Computed values

compound & space group & method & theoretical offset of the absorption onset above the band gap [eV] & direct-transition absorption onset at α = 10 × 10⁴ cm⁻¹ [eV] & absorption coefficient at 589 nm from direct transitions [per μm] & ideal solar cell efficiency η (thickness L = 0.5 μm, direct absorption) [%] \\
\hline
CsCu$_{2}$Sc$_{3}$Te$_{6}$ & C2/m, No. 12 & r2SCAN+rVV10 shifted to the HSE06 gap & 0.52 & 1.78 & 25 & 13.6 \\